First-principles data

[r2SCAN] Ti2CoPd2Si4 [P-3m1], +0.8% uniaxial strain along [11-20]: a-axis lattice constant = 4.023 angstrom, lattice parameter c = 9.859 angstrom, theoretical density = 5.734 g/cm³, mean NN distance = 2.411 angstrom, shortest Ti–X distance (X in the first shell) = 2.340 angstrom, largest Ti–ligand distance in the first coordination shell = 2.523 angstrom
[PBEsol] Fe3PtNi2 [Cmmm]: N(E) within ~0.2 eV of EF = 0.625 states/eV per atom, degree of spin polarisation around EF = -39.29 %, largest local magnetic moment (spin contribution) = 2.696 μB
[HSE06] Ba2PbUO6 [Fm-3m]: formation energy from the elements = -2.70 eV atom⁻¹
[r2SCAN] TaAu [P4/mmm]: formation energy from the elements = -0.04 eV atom⁻¹